DFT results

compound & space group & system & theory & remark & result & experiment \\
\hline
BiF$_{2}$N$_{2}$Sb & #15 & 2D form, 2 monolayers & B3LYP & - & CBM depth below vacuum 4.2 eV & - \\
CoCu & R-3m & - & PET-OMat-S (machine-learned potential) & - & formation energy from the elements 0.1 eV/atom & - \\
AlAsIn$_{2}$Sb$_{2}$(11-20) surface & #156 & 6.6 Å thick film & DFT (PBE) & - & theoretical band-gap energy 0.3 eV & - \\
HfZr$_{2}$N$_{3}$ (hafnium zirconium nitride) & #12 & (010)-oriented surface, 9.6 Å thick film & DFT (PBEsol) & - & electronic density of states near the Fermi level (within about 0.2 eV) 0.338 states/eV per atom & - \\
AlIn$_{7}$S$_{3}$Se$_{3}$Te$_{2}$ & #156 & - & MACE-MPA-0+D3(BJ) (machine-learned potential) & - & formation energy from the elements -0.5 eV/atom & - \\
BaCuF$_{4}$ (barium copper fluoride) & #36 & (010)-oriented surface, 21.4 Å thick film & DFT (PBEsol) & - & average nearest-neighbour interatomic distance 2.084 Å; vertical distance between the film's topmost and bottommost nuclei 19.77 Å; shortest interatomic distance d$_{min}$ 1.906 Å & - \\
GeN$_{2}$Zn(11-20) surface & #156 & 6.4 Å thick film & DFT (PBEsol) & - & CBM depth below vacuum 4.9 eV & - \\
orthorhombic PdSe2 & Pbca & neutral Se vacancy, 24-atom cell, Pd-rich & r2SCAN meta-GGA & doubtful: it includes the strain energy of another functional's geometry & formation energy 1.0 eV & - \\
BrClLi$_{2}$ & #123 & neutral chlorine antisite on the bromine site (Cl$_{Br}$), 32-atom host supercell & HSE06@PBE & - & theoretical widest gap in the density of states around E$_{F}$ 6.556 eV; theoretical energy of the lowest unoccupied state relative to the highest occupied state 6.556 eV & - \\
B$_{6}$P & #166 & neutral boron monovacancy (V$_{B}$) (next to 6 B), supercell size: 28 atoms, chemical potential limit: P-rich & PBE+D3(BJ) & doubtful: it includes the strain energy of another functional's geometry & formation energy 4.7 eV & - \\
Na$_{2}$TaNbO$_{6}$ (sodium tantalum niobium oxide) & #148 & - & DFT (PBEsol) & - & theoretical widest gap in the density of states around E$_{F}$ 2.301 eV; theoretical energy of the lowest unoccupied state relative to the highest occupied state 2.301 eV & - \\
LiInTe$_{2}$ (lithium indium telluride) & #156 & (11-20)-oriented surface, 4.5 Å thick film & DFT-LDA & - & theoretical direct band gap 2.110 eV & bulk LiInTe2 (chalcopyrite, I-42d): band gap = 1.46 eV \\
PdNiSi$_{2}$ (palladium nickel silicide) & #11 & - & DFT (PBE) & - & a-axis length 5.419 Å; lattice constant b 3.412 Å; lattice constant c 5.923 Å; conventional unit-cell parameter β 90.44 ° & - \\
SrAl4 & I4/mmm & neutral N interstitial, 25-atom cell, Sr-rich & WC & doubtful: it includes the strain energy of another functional's geometry & formation energy -1.4 eV & - \\
NiAs-type CuSn(10-10) surface & - & 7.1 Å thick film & r2SCAN meta-GGA & - & vacuum work function 4.3 eV & - \\
intermetallic Mn$_{3}$Sn(0001) surface & #194 & 8.5 Å thick film & DFT (PBE) & - & vacuum work function 4.4 eV & - \\
Fe(001) surface & #225 & 8.5 Å thick film & DFT (PBE) & doubtful & electronic density of states near the Fermi level (within about 0.2 eV) 2.396 states/eV per atom & - \\
NaO$_{2}$Sb(001) surface & #15 & 10.9 Å thick film & vdW-DF-cx & doubtful: it includes the strain energy of another functional's geometry & surface energy per unit area 0.6 J/m2 & - \\
Ge$_{3}$N$_{8}$Si$_{3}$ & #5 & neutral nitrogen monovacancy (V$_{N}$) (site 1 of 4), 28-atom host supercell, chemical potentials taken from the elemental phases & rSCAN & doubtful: it includes the strain energy of another functional's geometry & formation energy 3.6 eV & - \\
W$_{2}$MoSi$_{6}$ (tungsten molybdenum silicide) & #69 & (001)-oriented surface, 13.6 Å thick film & revPBE & doubtful: it includes the strain energy of another functional's geometry & surface energy per unit area 2.2 J/m2 & - \\
HfTa$_{7}$C$_{5}$ (hafnium tantalum carbide) & #160 & - & MACE-MPA-0 (machine-learned potential) & - & formation energy from the elements -0.6 eV/atom & - \\
GeN$_{4}$Si$_{2}$ & #160 & oxygen substituting for nitrogen (O$_{N}$) (site 4 of 4), substitution level 1/16 & r2SCAN meta-GGA & - & a-axis length 5.568 Å; lattice constant c 13.98 Å; mean dopant–neighbour distance over the 4 closest atoms 1.947 Å; relative change in volume per atom 1.650 % & - \\
LuNbSe$_{6}$ (lutetium niobium selenide) & #6 & 2D form, layer number N = 1 & PBE+D3(BJ) & doubtful & cleaving energy 0.5 J/m2 & - \\
InGaO$_{3}$ (indium gallium oxide) & #148 & (0001)-oriented surface, 4.8 Å thick film & WC & - & ionization potential (IP) 5.3 eV & - \\
GeHfO$_{4}$(100) surface & #65 & 13.2 Å thick film & r2SCAN meta-GGA & - & surface energy per unit area 1.1 J/m2 & - \\
TiSi & Cmmm & (010) surface, 8.3 Å film & r²SCAN+rVV10 & - & theoretical band-gap energy 0.0 eV & bulk TiSi (Pnma): band gap = 0 eV (metallic, no gap) \\
β-AlNi(110) surface & - & 16.4 Å thick film & r2SCAN meta-GGA & - & theoretical band-gap energy 0.0 eV & bulk AlNi (CsCl structure, Pm-3m): band gap = 0 eV (metallic, no gap) \\
As$_{2}$Se$_{3}$ & #12 & - & DFT-LDA & - & m$_{e}$* 0.19 mₑ & As2Se3 (phase not stated): electron mass = 0.36 m_e \\
intermetallic MnFeCo$_{2}$Ni$_{4}$ & #25 & copper substituting for cobalt (Cu$_{Co}$) (next to 2 Co, 2 Fe, 2 Mn and 6 Ni), 25% Cu substitution & DFT (PBE) & - & electronic density of states near the Fermi level (within about 0.4 eV) 0.899 states/eV per atom; spin polarisation near the Fermi level -24.38 %; net spin magnetic moment per cell 20.92 Bohr magnetons; maximum local spin moment 3.218 Bohr magnetons & - \\
GeSiTi(010) surface & #43 & 8.5 Å thick film & DFT-LDA & - & surface energy per unit area 2.1 J/m2 & - \\
Mo$_{2}$S$_{3}$Se & #156 & neutral sulfur antisite on the molybdenum site (S$_{Mo}$) (next to 6 S), 24-atom host supercell & PBE+D3(BJ) & doubtful: the moment doesn't fit the electron count, so bands are partly filled on this k-mesh & net spin magnetic moment per cell 0.789 Bohr magnetons; maximum local spin moment 0.105 Bohr magnetons & - \\
YScInN$_{3}$ (yttrium scandium indium nitride) & #44 & carbon substituting for nitrogen (C$_{N}$) (next to 1 In, 4 Sc and 1 Y), 6.67% C-doped, under -1% (100) epitaxial strain & DFT (PBE) & - & a-axis length 3.311 Å; lattice constant b 3.375 Å; lattice constant c 14.03 Å; mean dopant–neighbour distance over the 6 closest atoms 2.362 Å; relative change in volume per atom 0.468 % & - \\